Computed values

RuO2 in P4_2/mnm, no. 136 / DFT-LDA / near-Fermi-level density of states (DOS, window half-width ≈ 0.2 eV): 0.616 states/eV per atom
Ti3VN4 in Cmmm, no. 65, vanadium-site Mo, 1 in 4 / HSE06 hybrid DFT / near-Fermi-level density of states (DOS, window half-width ≈ 0.4 eV): 0.321 states/eV per atom
Cd2Hg2SSe3 in Pm, no. 6, Se-site Te (site 1 of 3), 1 in 12 / r2SCAN meta-GGA / energy of substitution: 0.30 eV
Sc2VNi9 in P4/mmm, no. 123, vanadium-site W, 1 in 4 / HSE06 hybrid DFT / near-Fermi-level density of states (DOS, window half-width ≈ 0.4 eV): 0.252 states/eV per atom
PdAu3Cu2In3 in P-62m, (10-10) surface, 19.8 Å film / BLYP / work function φ: 4.30 eV
YCuBC in P4/nmm, no. 129 / DFT-LDA / near-Fermi-level density of states (DOS, window half-width ≈ 0.4 eV): 0.277 states/eV per atom
Zn6InGa8 in R-3, no. 148, neutral Zn-site vacancy, 30-atom cell / DFT (PBEsol) / avg. 1NN radial relaxation around the defect (+ outward, − inward): -0.103 angstrom / maximum displacement of a host atom from its unrelaxed position: 0.316 angstrom
Cu3In2GaSe6 in C2, no. 5, Cu-site Mn (site 2 of 4), 1 in 6 / AM05 (remark: doubtful: it includes the strain energy of another functional's geometry) / energy of substitution: 0.74 eV
MgCd3SeTe3 in P3m1, no. 156 / DFT (PBEsol) / K0: 42 GPa
IrInO4 in P2/c, no. 13, (001) slab, 7.9 Å film / SevenNet-l3i5 (machine-learned potential) / γ_surf: 1.07 J/m^2
CrIr3 in P63/mmc / r2SCAN meta-GGA / elastic stiffness c13: 157.2 GPa / elastic stiffness c33: 598.6 GPa / elastic stiffness c44: 128.8 GPa / largest local spin magnetic moment μ_spin: 1.976 μB / νH: 0.263 / longitudinal wave velocity of the polycrystalline aggregate: 5.339 km s⁻¹
VPd9Sn2 in P4/mmm, no. 123, Sn-site Si, 1 in 4 / AM05 / near-Fermi-level density of states (DOS, window half-width ≈ 0.4 eV): 0.607 states/eV per atom / spin polarization near the Fermi level: 38.76 % / largest local spin magnetic moment μ_spin: 1.083 μB
Sc3Cu3SiGe2 in P-62m, (10-10) surface, 22.2 Å film / r2SCAN meta-GGA / near-Fermi-level density of states (DOS, window half-width ≈ 0.2 eV): 0.225 states/eV per atom
Tl2SeI4 in I4/mmm, neutral I vacancy, 28-atom cell, from the pure elements / r2SCAN meta-GGA / defect formation enthalpy ΔHf: 1.45 eV
Zn4SSePoTe in I-4, no. 82 / TASK / electron effective mass m*: 0.16 m_e
Hf2Ti3CN4 in I4mm, no. 107, (110) slab, 4.4 Å film / DFT (PBEsol) / work function φ: 2.88 eV